Simulation summary

crystal  symmetry  case  functional  remark  result
cubic Y2O3  Ia-3  Si on Y's site, charge +2, spin 1/2, on the Y site with 6 O at a mean 2.28 Å, about C1 symmetry, nucleus: Y with 6 O at 2.21 to 2.48 Å, 2.23 Å from the atom with the most spin  HSE  -  N↑ − N↓ in the atom's Voronoi cell -0.013 electrons; s-orbital spin population in the atom's PAW sphere -0.002 electrons; p-orbital spin population in the atom's PAW sphere -0.007 electrons; d-projected spin magnetization within the atom's PAW sphere -0.016 electrons
Ag at the Σ3 (112)[1-10] symmetric tilt grain boundary in bcc W  -  one solute atom per 0.74 nm²  r²SCAN  this method missed its lab check  segregation energy at the most stable site, relative to a substitutional site in bulk W (negative = favorable segregation) -0.55 eV
cubic diamond (C)  -  Sn_{C}–N_{C} center, charge +1, atom: N with 3 C at 1.51 Å and 1 Sn at 1.91 Å, part of the defect  PBEsol ΔSCF on r2SCAN geometries  such values missed their lab check; one k-point can split like atoms by about 0.3 eV  N 1s XPS chemical shift vs. N on the C site (q = +1) -1.34 eV
aqueous species Pt(SO4)2(H2O)2²⁻  -  square planar, singlet, ligand bound by 2 sulfuryl O; ligand, in any protonation state: sulfate  ωB97M-V/SMD//B3LYP-D4 with no outer waters  -  intrinsic atomic orbital partial charge on platinum 0.89 e; mean intrinsic atomic orbital (IAO) charge per SO4 ligand -1.57 e; average H2O ligand charge (IAO) 0.13 e; IAO partial charge of the most positively charged hydrogen atom 0.439 e
amorphous Ga2O3  -  Ga atom (bonded to 4 O; 3.87 Å from the defect) at interstitial H (charge +1; as a hydroxyl; nearest metals Ga at 2.3 Å, Ga at 2.6 Å, Ga at 2.7 Å, Ga at 2.7 Å and Ga at 2.9 Å)  LAK on r2SCAN geometries  such values missed their lab check; a learned potential made the glass  nuclear quadrupole coupling constant C_Q of ⁷¹Ga -20.2 MHz
wurtzite BeO  P63mc  F migration by the vacancy mechanism, path: the lowest for long-range travel within one plane, on O's site, paired with a vacancy of O, charge +1  r²SCAN  a rival form or path lies close; not checked against measurements  migration volume ΔVm = ∂Em/∂P 4.2 Å3; biaxial strain sensitivity of the activation energy for migration, (001) plane, tension positive -114 meV/%; smallest signed change in migration barrier per unit tensile strain over all orientations, uniaxial stress along [100] -63 meV/%; highest change in migration barrier per unit tensile strain over all orientations, uniaxial stress along [100] -4 meV/%
H loss from adsorbed SiH2Cl2 to give SiHCl2* and H* on the Co/Si termination of CoSi(100) after preadsorption of 4.3 PF3/nm²  -  supercell area of 1.17 nm²  optB88-vdW//rev-vdW-DF2  not checked against measurements  ΔrE for separately adsorbed species -0.15 eV
the reaction SiHCl3* → SiCl3* + H* on Si-terminated IrSi(011) (axes b < a < c) precovered with 5.1 F per nm²  -  1.57 nm² cell  RPBE//rev-vdW-DF2  the reactant is unbound in this method, so this means little  energy barrier for the surface reaction from the adsorbed initial state 0.56 eV